Simulation summary

AlInMgY (space group No. 47) was studied in DFT-r2SCAN, where its ε$_2$ at 0.5 eV excluding the intraband (Drude) term equals 23, its ε$_2$ at 0.75 eV excluding the intraband (Drude) term equals 22, its ε$_2$ at 1 eV excluding the intraband (Drude) term equals 18, its ε$_2$ at 1.25 eV excluding the intraband (Drude) term equals 17, its ε$_2$ at 1.5 eV excluding the intraband (Drude) term equals 26 and its ε$_2$ at 2 eV excluding the intraband (Drude) term equals 31.
Nb$_2$Ta$_3$Ti (space group No. 65) was studied in DFT-r2SCAN, where its fractional change in magnetic moment per fractional change in volume equals 7.74 and its bulk modulus (K) equals 169 GPa.
S$_{24}$PBr$_3$ (space group No. 160) was studied in r2SCAN+rVV10, where its ΔE$_{hull}$ equals 8 meV/atom, its energy of cohesion equals 2.98 eV atom⁻¹ and its calculated density equals 2.34 g cm⁻³.
Within r2SCAN+U, V$_4$Zn$_3$CaO$_{12}$ (space group No. 2) is found to have a Bader volume averaged over Ca sites of 10.9 Å^3, a Bader volume averaged over Zn sites of 9.2 Å^3, a Bader volume averaged over V sites of 6.7 Å^3 and a Bader volume averaged over O sites of 11.1 Å^3.